{"formula": "RbHf7Zr2N10", "sg": "R-3m, rhombohedral", "xc": "DFT (r2SCAN)", "computed band gap Eg [eV]": 0.00}
{"formula": "MnAl2Si", "sg": "P4/nmm, tetragonal", "xc": "DFT (r2SCAN)", "computed band gap Eg [eV]": 0.00}